1. GaN(0001) with F at three quarters of a monolayer relative to the top Ga layer, reaction Ga(hfac)2* + F* + Hhfac(g) → Ga(hfac)3* + HF(g) at a top Ga atom (originally bonded to 3 N and 3 F), 1.40 nm² surface cell: rev-vdW-DF2//r2SCAN+rVV10 (remark: not checked against measurements; a state may be metastable; crowded by its periodic images; the polar slab has an unscreened field) ΔE of ligand uptake -0.29 eV
2. carbon-depositing step CCC* → C2* + C* on the (111) face of nickel: optB88-vdW//rev-vdW-DF2 (remark: not checked against measurements) reaction energy at infinite separation of the adsorbed species 0.30 eV
3. clean aluminum (111) surface, ordered monolayer of the amine C18H39N (R-NH2 → RNH2*, R = octadecyl), areal density 4.84 nm⁻², 1-molecule supercell: BEEF-vdW on rev-vdW-DF2 geometries (remark: not checked against measurements; a thicker slab binds a little more weakly) per-molecule reaction energy ΔEr (from the uncoated surface and gaseous reactant, ΔEr < 0 favorable) -1.40 eV
4. F-43m GaP containing 3.9×10²⁰ cm⁻³ of Zn_Ga defects (1.56% of Ga sites), neutral dopants arranged periodically, fixed undoped r2SCAN cell, without spin-orbit interaction: TASK on r2SCAN geometries (remark: not checked against measurements) depth of EF below the valence-band edge for rigid undoped-host bands with the same hole count 0.145 eV, g(EF) of the undoped host in the rigid-band model at equal hole concentration 4e+21 per eV per cm³
5. Mg substituted at the Mo position in non-crystalline Mo2C, avg. over sites: RPBE on r2SCAN geometries (remark: not checked against measurements; a learned potential made the glass; only 2 sites gave a value; sites were chosen for an easy hop of the host's atom) vacancy binding energy, Eb, with a neighbouring Mo vacancy (positive if attractive) 0.51 eV, migration energy for exchange with a neighbouring Mo vacancy 0.21 eV, activation energy offset from molybdenum self-diffusion by vacancy hopping (migration energy difference minus vacancy binding energy) -1.38 eV
6. ordered ZnSe0.25S0.75 (space group P-43m), tungsten replacing zinc, atomically ordered alloy: r²SCAN Bader charge on W for defect charge state q = +2 1.57 e, Bader charge on W for defect charge state q = 0 1.11 e
7. free-standing hexagonal BN monolayer with one B atom replaced by Hf: HSE (remark: depends on the cell's size; the electrons may not be bound; the conduction band edge is a weakly bound state; such values missed their lab check) (0/−1) defect level below the bottom of the conduction band -0.03 eV
8. rutile GeO2 (P42/mnm) with Mo on 4.17% of the Ge sites (1.5×10²¹ cm⁻³), periodic array of neutral dopants, at the undoped r2SCAN lattice, no spin-orbit coupling: r²SCAN (remark: not checked against measurements) average energy of the next-to-lowest minority-spin Mo d band within the conduction band, from the valence band edge 4.16 eV, lower edge of the second-lowest minority-spin Mo d band in the conduction band relative to the VBM 4.08 eV, E_max of the second-lowest minority-spin Mo d level in the CB, referenced to the valence band maximum 4.33 eV, filling of the second-lowest minority-channel Mo d resonance in the conduction band 0.0 %, share of the second-lowest minority-spin Mo d level in the conduction band residing on Mo 66 %